[r2SCAN+rVV10] Ti/Cu(100), single adatom at a close-packed step: closest Cu contact distance at the base of the step = 2.50 angstrom, net Bader charge at the bottom of the step = 1.07 e, absolute Hirshfeld spin magnetic moment at the base of the step = 1.67 μ_B